Simulation summary

A silicon substitutional on nitrogen (site 3 of 7) in Sc3In2Ga2N7 (scandium indium gallium nitride) [No. 160] (dopant: Si, 14.3%) was studied in HSE06 (remark: doubtful), where its net spin magnetisation per cell equals 0.000 μB and its largest atomic spin magnetic moment equals 0.000 μB.
A neutral cesium vacancy in CsMnCl3 (cesium manganese chloride) [No. 221] (supercell of 40 atoms) was studied in GGA-PBEsol (remark: doubtful), where its net spin magnetisation per cell equals 0.000 μB and its largest atomic spin magnetic moment equals 4.236 μB.
Within RS-DDH, a gadolinium substitutional on barium (site 2 of 2) in Ba3Zr2TiO9 (barium zirconium titanium oxide) [No. 164] (site fraction 1/9) (remark: doubtful) is found to have a net spin magnetisation per cell of 6.75 μB and a largest atomic spin magnetic moment of 6.958 μB.
Within LDA, Bi substituting for S (site 2 of 3) in Sr2SiS4 [P21/m] (1 in 16) is found to have a net spin magnetisation per cell of 1 μB and a largest atomic spin magnetic moment of 0.436 μB.
Within GGA-PBEsol, a neutral arsenic vacancy (site 3 of 4) in AsIn2P [No. 156] (supercell of 48 atoms) (remark: doubtful: the moment doesn't fit the electron count, so bands are partly filled on this k-mesh) is found to have a net spin magnetisation per cell of 0.869 μB and a largest atomic spin magnetic moment of 0.075 μB.
Within r²SCAN, a neutral zinc vacancy in Mg4Zn3O7 (magnesium zinc oxide) [No. 146] (supercell of 28 atoms) is found to have a net spin magnetisation per cell of 2 μB and a largest atomic spin magnetic moment of 0.232 μB.
The neutral hydrogen interstitial in BaCaRu2O8 (barium calcium ruthenium oxide) [No. 148] (supercell of 36 atoms) was studied in r²SCAN+D3(BJ)-ATM, where its net spin magnetisation per cell equals 11 μB and its largest atomic spin magnetic moment equals 0.941 μB.
Within r²SCAN, a germanium substitutional on copper in chalcopyrite AlCuS2 (site fraction 1/10) is found to have a net spin magnetisation per cell of 1 μB and a largest atomic spin magnetic moment of 0.276 μB.
Within HSE12s, Sn substituting for Nb in Mg2ScNbO6 [R3] (1 in 4) is found to have a net spin magnetisation per cell of 1 μB.
Ti substituting for Sc (4-fold site) in Sc2I3 [C2/m] (8.33% Ti) was studied in r²SCANh, where its net spin magnetisation per cell equals 1 μB and its largest atomic spin magnetic moment equals 1.273 μB.
A neutral aluminum-on-copper antisite in CoCu2Al4 intermetallic [No. 166] (supercell of 28 atoms) was studied in HSE06, where its net spin magnetisation per cell equals 4.773 μB and its largest atomic spin magnetic moment equals 1.565 μB.
Pt substituting for Al in NiAl2O4 [I41/amd] (1 in 8) was studied in HSE12s, where its net spin magnetisation per cell equals 7 μB and its largest atomic spin magnetic moment equals 1.782 μB.
Within TM, an arsenic substitutional on sulfur (site 1 of 2) in Cd7S4Se3 [No. 146] (site fraction 1/8) (remark: doubtful) is found to have a net spin magnetisation per cell of 1 μB and a largest atomic spin magnetic moment of 0.153 μB.
Within r²SCAN, a neutral O vacancy (next to 1 U) in a sheet of UB2O6 (27-atom cell) (remark: doubtful) is found to have a net spin magnetisation per cell of 2 μB.
Within LDA, a magnesium substitutional on silicon (site 2 of 4) in O2Si [No. 1] (site fraction 1/8) is found to have a net spin magnetisation per cell of 2 μB and a largest atomic spin magnetic moment of 0.359 μB.
A neutral In vacancy (site 4 of 5) in In5GaP6 [Cm] (36-atom cell) was studied in GGA-PBEsol (remark: doubtful), where its net spin magnetisation per cell equals 0.188 μB and its largest atomic spin magnetic moment equals 0.093 μB.
The neutral copper interstitial in AmBrO [No. 129] (supercell of 24 atoms) was studied in HISS, where its net spin magnetisation per cell equals 49 μB and its largest atomic spin magnetic moment equals 5.442 μB.
A neutral iron-on-lithium antisite in LiLa2FeO6 (lithium lanthanum iron oxide) [No. 148] (supercell of 40 atoms) was studied in GGA-PBEsol (remark: not the ground state), where its net spin magnetisation per cell equals 15 μB and its largest atomic spin magnetic moment equals 3.300 μB.
Within r²SCAN+rVV10, a phosphorus substitutional on oxygen (4-fold site) in Ba2LaTaO6 (barium lanthanum tantalum oxide) [No. 12] (site fraction 1/24) is found to have a net spin magnetisation per cell of 1 μB and a largest atomic spin magnetic moment of 0.454 μB.
Within LDA+U, a cobalt substitutional on germanium in rutile GeO2 (site fraction 1/8) is found to have a net spin magnetisation per cell of 1 μB and a largest atomic spin magnetic moment of 0.779 μB.
Within GGA-PBEsol, a neutral scandium vacancy (site 1 of 2) in Sc2InN3 (scandium indium nitride) [No. 15] (supercell of 36 atoms) (remark: doubtful: the moment doesn't fit the electron count, so bands are partly filled on this k-mesh) is found to have a net spin magnetisation per cell of 0.557 μB and a largest atomic spin magnetic moment of 0.090 μB.
Within r²SCAN, a neutral nickel vacancy (site 1 of 3) in CrRh2Ni5 intermetallic [No. 55] (supercell of 32 atoms) (remark: doubtful: the cells may be in different spin or electronic states, so their differences needn't come from the stated change) is found to have a net spin magnetisation per cell of 20.18 μB.
A neutral sulfur-on-chromium antisite in CuZnCr4S8 (copper zinc chromium sulfide) [No. 119] (supercell of 28 atoms) was studied in HISS, where its net spin magnetisation per cell equals 20 μB and its largest atomic spin magnetic moment equals 2.947 μB.
The neutral iridium self-interstitial in La2VIr4Si3 (lanthanum vanadium iridium silicide) [No. 115] (supercell of 30 atoms) was studied in GGA-PBEsol (remark: doubtful), where its net spin magnetisation per cell equals 0.000 μB.